Simulation summary

Compound & Symmetry & Case & Method & Surface energy γ [J/m2] \\
\hline
triclinic Mg$_{16}$Sn$_{8}$Ge$_{8}$BiP$_{31}$ & P1 & (201) surface & r²SCAN & 0.80 \\
cubic Ga$_{2}$Sc$_{6}$N & Fm-3m & (110) surface & r²SCAN & 1.37 \\
hexagonal Ag$_{3}$BaTe$_{3}$ & P6$_{3}$/m & (10-10) surface & r²SCAN & 0.29 \\
monoclinic Ti$_{5}$HfN$_{5}$ & C2/m & (201) surface & r²SCAN & 2.09 \\